DFT results

(110) HfVPd₆ surface (No. 225) by DFT (r2SCAN) => γ_surf 1.97 J/m²